PBEsol run on B2 HfCo (110) surface, 4.4 Å thick finished: surface energy per unit area = 1.77 J m⁻²
PBE run on YScInN3 (11-20) surface (P3m1, No. 156), 10.1 Å thick finished: surface energy per unit area = 1.85 J m⁻²
r²SCAN run on manganese metal (Mn) (Fm-3m, No. 225), (110)-oriented surface, 13.5 Å thick (remark: doubtful) finished: surface energy per unit area = 3.30 J m⁻²
MACE-MPA-0 (machine-learned potential) run on GaAl3N3P (11-20) surface (P3m1, No. 156), 6.6 Å thick finished: surface energy per unit area = 1.07 J m⁻²
SevenNet-0 (machine-learned potential) run on ordered Sn0.5Ge0.5 (100) surface (Fmmm, No. 69), 5.5 Å thick finished: surface energy per unit area = 0.27 J m⁻²
LDA run on ThOSe (P4/nmm), (100) surface, 6.0 Å film (remark: doubtful: it includes the strain energy of another functional's geometry) finished: surface energy per unit area = 1.40 J m⁻²
r²SCAN run on TaW (010) surface (Cmme, No. 67), 6.9 Å thick finished: surface energy per unit area = 3.07 J m⁻²
r²SCAN+D3(BJ)-ATM run on vacancy-ordered double perovskite cesium hexabromoplatinate (110) surface, 11.3 Å thick finished: surface energy per unit area = 0.19 J m⁻²
r²SCAN run on LN (LiNbO3) (C2/c, No. 15), (001)-oriented surface, 4.9 Å thick finished: surface energy per unit area = 1.70 J m⁻²
LDA run on GeSiN2O (100) surface (P21, No. 4), 9.6 Å thick (remark: doubtful: it includes the strain energy of another functional's geometry) finished: surface energy per unit area = 1.84 J m⁻²
PBE run on LiSn (110) surface (P2/m, No. 10), 10.8 Å thick finished: surface energy per unit area = 0.43 J m⁻²
PBEsol+D3 run on theta-aluminium oxide (100) surface, 11.6 Å thick (remark: doubtful: it includes the strain energy of another functional's geometry) finished: surface energy per unit area = 1.24 J m⁻² [experiment: Al2O3 (phase not stated): mean surface energy 0.905 J/m² (polycrystal)]
PET-MAD-S 1.6 (machine-learned potential) run on B2NP (11-20) surface (P3m1, No. 156), 8.6 Å thick finished: surface energy per unit area = 0.01 J m⁻²
PBE run on ordered ZnSe0.2Te0.8 (100) surface (I-4, No. 82), 18.9 Å thick (remark: doubtful: it includes the strain energy of another functional's geometry) finished: surface energy per unit area = 0.50 J m⁻²
SevenNet-0 (machine-learned potential) run on TiCoCuAl (110) surface (P4mm, No. 99), 7.9 Å thick finished: surface energy per unit area = 1.43 J m⁻²
SevenNet-0 (machine-learned potential) run on ordered Cd0.5Hg0.5S (11-20) surface (P3m1, No. 156), 6.3 Å thick finished: surface energy per unit area = 0.23 J m⁻²